Calculated properties

* YIr on GaAs(110): r2SCAN meta-GGA interface energy E$_{int}$ -0.15 J m-2
* Co impurity on the Ti site at the interface between C54-phase TiSi$_2$(010) and Si(001), 1.35 x 10^14 cm^-2: r2SCAN meta-GGA (remark: another sort of site lies lower; the contact is strongly strained; an idealized interface; this method failed its lab check) dopant segregation energy, C54 TiSi$_2$ bulk to interface -1.16 eV
* W(110) bonded to ZrO$_2$(100) (polar orthorhombic hafnia type): r2SCAN+rVV10 (remark: this method failed a lab check: a work of adhesion's change between two substrates) W$_{sep}$ 2.20 J m-2, effective work of adhesion min(W$_{sep}$, 2γ_metal) 2.20 J m-2, contact angle 116 °
* GeSe(100) with a Sm$_2$O$_2$Te(101) overlayer: r2SCAN+rVV10 W$_{sep}$ 0.71 J m-2, shortest interatomic distance across the interface 1.83 angstrom, interface dipole Δ -1.37 eV
* Ru(0001)/NiWO$_4$(120) interface: r2SCAN+rVV10 with HSE06 band edges (remark: this method failed a lab check: a barrier's change between two metals on one substrate) E$_c$ − E$_F$ at the interface 0.95 eV, E$_F$ − E$_v$ at the interface 2.94 eV
* Ga$_2$AsP(112) [zincblende (110)] with a Cu$_3$NbS$_4$(110) overlayer: r2SCAN+rVV10 W$_{sep}$ 0.74 J m-2, shortest interatomic distance across the interface 2.21 angstrom, interface dipole Δ 1.32 eV
* SrMg$_2$N$_2$(0001) with a Ca$_5$P$_3$O$_{12}$F(0001) overlayer: r2SCAN+rVV10 W$_{sep}$ 0.84 J m-2, shortest interatomic distance across the interface 2.04 angstrom, interface dipole Δ -0.83 eV
* LuSi/β-Ga$_2$O$_3$(001) Schottky junction: r2SCAN with HSE06 band edges (remark: this method failed its lab check) E$_c$ − E$_F$ at the interface -0.14 eV, E$_F$ − E$_v$ at the interface 4.33 eV
* crystalline OsRu electrode on a-Al$_2$O$_3$, interfacial oxygen 2 nm⁻²: r2SCAN meta-GGA (remark: a learned potential made the glass; this method failed its lab check) effective work function 5.138 eV
* C2/m Gd3BiO3(20-1) on P-3m1 ThCu2P2(0001): r2SCAN+rVV10 W$_{sep}$ 1.25 J m-2, shortest interatomic distance across the interface 2.60 angstrom, interface dipole Δ -0.10 eV
* R-3m NaLuS2(10-14) on I41/amd In2S3(001): r2SCAN+rVV10 W$_{sep}$ 0.96 J m-2, shortest interatomic distance across the interface 2.61 angstrom, interface dipole Δ -0.88 eV
* crystalline Pt3Ir on amorphous ZrO2 with 2 O/nm² between them: r2SCAN with HSE06 band edges (remark: a learned potential made the glass; doubtful) E$_F$ − E$_v$ at the interface 2.429 eV
* Se substituting for Si at the TiSi(010)/Si(110) interface, 0.8 x 10^14 cm^-2: r2SCAN meta-GGA (remark: an idealized interface; this method failed its lab check) change in electron barrier height upon doping -0.02 eV
* ZrNi$_2$Ga/Ge(111) Schottky junction: r2SCAN meta-GGA interface energy E$_{int}$ -0.61 J m-2
* TiIr3 on β-Ga2O3(100): r2SCAN with HSE06 band edges (remark: this method failed its lab check) E$_c$ − E$_F$ at the interface 0.48 eV, E$_F$ − E$_v$ at the interface 3.71 eV
* Ni(111) bonded to Co2Si-structured Ni$_2$Si(210): r2SCAN+rVV10 interfacial spacing d 1.77 angstrom
* TiSi$_2$(021) [Cmcm]/cubic ZnS(110) interface: r2SCAN+rVV10 with HSE06 band edges (remark: this method failed a lab check: a barrier's change between two metals on one substrate) E$_c$ − E$_F$ at the interface 1.14 eV, E$_F$ − E$_v$ at the interface 2.27 eV
* AlGaSb (43.75% Al)–GaAsSb (87.5% Sb) heterointerface on GaSb(001): HSE06 + spin-orbit coupling ΔE$_c$ (GaAs$_{0.125}$Sb$_{0.875}$ relative to Al$_{0.4375}$Ga$_{0.5625}$Sb) -0.499 eV, ΔE$_v$ (Al$_{0.4375}$Ga$_{0.5625}$Sb relative to GaAs$_{0.125}$Sb$_{0.875}$) -0.183 eV, calculated E$_g$(Al$_{0.4375}$Ga$_{0.5625}$Sb) 1.120 eV, calculated E$_g$(GaAs$_{0.125}$Sb$_{0.875}$) 0.438 eV
* crystalline MoNbC$_2$ electrode on a-ZrO$_2$: r2SCAN meta-GGA (remark: a learned potential made the glass; this method failed its lab check) effective work function 4.122 eV
* YGe/SiGe(100) Schottky junction: r2SCAN meta-GGA interface energy E$_{int}$ 0.81 J m-2
* Ni$_3$Mn electrode on a-Al$_2$O$_3$: r2SCAN meta-GGA (remark: a learned potential made the glass) work function Φ of the detached electrode 4.382 eV, unrelaxed work of separation 1.457 J m-2
* Be$_3$Ta electrode on a-HfO$_2$: r2SCAN meta-GGA (remark: a learned potential made the glass; this method failed a lab check: effective work function on HfO₂) effective work function 3.610 eV
* Tl(0001) bonded to O-terminated delafossite-structured PdCoO$_2$(0001): r2SCAN+rVV10 W$_{sep}$ 2.48 J m-2, effective work of adhesion min(W$_{sep}$, 2γ_metal) 0.94 J m-2, contact angle 0 °, interfacial spacing d 2.13 angstrom
* GaN channel with an a-BScO$_3$ dielectric: r2SCAN meta-GGA (remark: a learned potential made the glass) volumetric mass density of the gate dielectric 2.600 g/cm3, high-frequency dielectric constant of the insulator 2.929